First-principles data

Formula	Symmetry	Case	Theory	Remark	Surface energy σ [J m-2]
As5 La6 Se1	#12	(101̄) surface	r²SCAN	-	0.6
Ca2 Ir1 O6 Zn1	#14	(102̄) surface	r²SCAN	-	1.1
Ti3PtC2	P63/mmc	(0001) surface	r²SCAN	-	2.0
Cu4 Hf1 Te4	#215	(111) surface	r2SCAN+rVV10	may be polar	0.6
monoclinic Sr₂CaWO₆	-	(011) surface	r²SCAN	perhaps lowered by a distortion	1.2
monoclinic aluminium niobate	-	(110) surface	r²SCAN	-	1.0
Co1 Ni3 Si4	#6	(001) surface, nonmagnetic calculation	r²SCAN	-	2.0
N1 O2 Ra1 Ta1	#123	(112) surface	r2SCAN+rVV10	-	1.3
InSb	P4/nmm	(001) surface	r2SCAN+rVV10	-	0.3
Ba5 Pd3	#12	(131̄) surface	r²SCAN	-	0.4
Ge2 Pr1 Rh2	#139	(103) surface	r²SCAN	-	1.3
C2 N1 Zr3	#71	(103) surface	r²SCAN	-	1.6
Ge5 Ti6	#72	(001) surface	r2SCAN+rVV10	-	1.9
Fe5Ni3	Cmmm	(100) surface	r²SCAN	-	2.5
Fe16 Hf6 Si7	#225	(100) surface	r²SCAN	-	2.2
Cu1 Pd6 Sb1	#225	(110) surface	r²SCAN	-	1.5
Mn3 Ta1	#225	(210) surface	r²SCAN	-	2.1
B4 Ta2 V1	#71	(001) surface	PBEsol	-	3.8
Gd2Mo3O12	C2/c	(11-1) surface	r²SCAN	-	0.5
G-phase Hf₆Co₇Al₁₆	-	(111) surface, nonmagnetic calculation	r²SCAN	-	2.1
Ba2 Ga1 Pd1	#160	(0001) surface	r2SCAN+rVV10	-	0.3
B2 Ga1 Ir5 Sc2	#127	(100) surface	r²SCAN	-	2.6
Au2 O7 Se2	#54	(010) surface	r2SCAN+rVV10	-	0.1
C54 titanium disilicide	-	(311) surface	r²SCAN	-	1.8